Simulation summary

At the DFT (PBEsol) level, an isolated Cu adatom at an Zn-alloyed B-type step edge on Cu(111) (Zn in alternate edge sites) (remark: the same calculation in r2SCAN+rVV10 missed its lab check on barriers; the added element's arrangement is assumed) shows a hopping barrier on the upper terrace of 0.057 eV, a hopping barrier along the step's foot of 0.383 eV, a barrier for descending the step by a hop, from its upper edge of 0.602 eV, a Ehrlich-Schwoebel barrier by a hop (descent saddle less terrace saddle) of 0.531 eV, a barrier for descending the step by exchange, from its upper edge of 0.136 eV and a Ehrlich-Schwoebel barrier by exchange (descent saddle less terrace saddle) of 0.064 eV.
At the RPBE level, a single Ir adatom at an A-type step on Ir(111) with Ta in every other edge site (remark: the same calculation in r2SCAN+rVV10 missed its lab check on barriers; the added element's arrangement is assumed) shows a hopping barrier on the upper terrace of 0.473 eV, a hopping barrier along the step's foot of 1.300 eV, a barrier for descending the step by a hop, from its upper edge of 0.476 eV, a Ehrlich-Schwoebel barrier by a hop (descent saddle less terrace saddle) of -0.915 eV, a barrier for descending the step by exchange, from its upper edge of 0.632 eV and a Ehrlich-Schwoebel barrier by exchange (descent saddle less terrace saddle) of -0.759 eV.